Compound & Symmetry & Functional & Remark & Magnetic moment per atom [Bohr magnetons per atom] \\
\hline
Cs$_{2}$Ni$_{3}$S$_{4}$ & Fmmm & r²SCAN & - & 0.00 \\
K$_{7}$Pb$_{8}$ & R$\bar{3}$m & r²SCAN & - & 0.00 \\
LiCuCr2S4 & Imma & r²SCAN & the magnetic order is undecided & 0.75 \\
RbOH·3H2O & Pm & r²SCAN & - & 0.00 \\
Lu$_{2}$CI & P6$_{3}$/mmc & r²SCAN & - & 0.00 \\
CeNi$_{5}$SnSi$_{2}$ & Cmcm & r²SCAN & the magnetic order is undecided & 0.12 \\
ThMnCoP$_{2}$ & I4/mmm & r²SCAN & - & 0.00 \\
Cs2(AsF6)F & R-3 & r²SCAN & - & 0.00 \\
CaSmNiFeO$_{6}$ & Pc & r²SCAN+U & 4f moments left out & 0.50 \\
RbCuO$_{2}$ & Cmcm & r²SCAN & - & 0.00 \\
CsCo2Se2 & I4/mmm & PBEsol & the magnetic order is undecided & 0.34 \\
La2Ni3Pb2 & R-3m & r²SCAN & - & 0.00 \\